First-principles data

Within r²SCAN, calcium zinc silicide (Ca<sub>2</sub>Zn<sub>6</sub>Si<sub>3</sub>) (space group P-62m) is found to have a mean Bader charge (Ca) of 1.39 e, a mean Bader charge (Zn) of -0.03 e and a mean Bader charge (Si) of -0.87 e.

Within r²SCAN, TiPd3In2 (space group P4/mmm) is found to have a reflectance (450 nm) of 45 %, a reflectance (550 nm) of 53 %, a reflectance (633 nm) of 60 % and a reflectance (650 nm) of 61 %.